Calculated properties

SiClCH3 adsorbed on Si-terminated TiSi(210) (axes b < c < a) was studied in rev-vdW-DF2, where its d_min(Si_ads-Si_surf) equals 2.45 Å, its minimum bond length from adsorbed-species silicon to surface titanium equals 2.47 Å, its minimum bond length from adsorbed-species chlorine to surface titanium equals 2.51 Å, its d_C–H of the adsorbed species equals 1.10 Å, its d_C–Si of the adsorbed species equals 1.89 Å and its d_Si–Cl of the adsorbed species equals 2.28 Å.